At the r2SCAN level, the MoP(11-20) surface [#187] (WC-type structure, 16.2 Å slab, cut between atomic planes 1.62 Å apart, with Mo and P outermost on both sides, reconstructed in a cell of 3.18 × 11.21 Å, on one of the slab's two faces, for the Mo atom 0.66 Å below the outermost atom) (remark: r2SCAN probably overstates the clean faces' magnetism; may depend on the slab's thickness) shows a partial charge from Bader analysis of 0.76 e, a shorter of the 2 distinct Mo–P nearest-neighbour distances of 2.329 Å and a shortest Mo-P interatomic distance, higher of 2 distinct values of 2.33 Å.